Calculated properties

r2SCAN+rVV10 predicts that C18H16N2O (P-1) has a m_e* of 2.80 m₀.
r²SCAN gives K3RhF6 (C2/m, no. 12) a m_e* of 7.20 m₀.
r²SCAN gives FrLiZnS2 (I-4m2, no. 119) a m_e* of 0.25 m₀.
r²SCAN gives CaTeO3 (P21/c) a m_e* of 2.10 m₀.
r²SCAN predicts that Hf15SiO32 (P1, no. 1) has a m_e* of 2.70 m₀.
r²SCAN predicts that Sr3SeO6 (R-3, no. 148) has a m_e* of 0.64 m₀.
r²SCAN gives Am2Zr7O16 (R-3, no. 148) a m_e* of 1.30 m₀.
r2SCAN+rVV10 gives Ba6PdS5 (C2/m, no. 12) a m_e* of 1.50 m₀.
r²SCAN predicts that Sr2La6Cu3IrO16 (C2/m, no. 12) has a m_e* of 3.90 m₀.
r²SCAN gives Cd7P10 (Fdd2, no. 43) a m_e* of 0.39 m₀.
r2SCAN+U gives Fr2Li2CoO4 (P-1, no. 2) a m_e* of 37.00 m₀.
r2SCAN+rVV10 predicts that Cs3Tb3PuS8 (R-3m, no. 166) has a m_e* of 10.00 m₀.
r²SCAN gives K2PdBrF3 (Amm2) a m_e* of 1.40 m₀.
r2SCAN+rVV10 predicts that CuInHfTe2Se (Cmcm, no. 63) has a m_e* of 0.28 m₀.
r²SCAN gives CaSbO2I (P21/m, no. 11) a m_e* of 0.87 m₀.
r²SCAN gives SrYb2O4 (Pnma, no. 62) a m_e* of 28.00 m₀.